Calculated properties

NV⁻ in diamond (ε = (−1.8, −1.8, −1.8)%, [¹³C] = 1.1%) by PBE (216 sites) and PyCCE -> a_iso(¹³C) at C1 130 MHz, number of nuclear memories per center 0.376, T_2* 1.42 µs, Hahn-echo T2 0.854 ms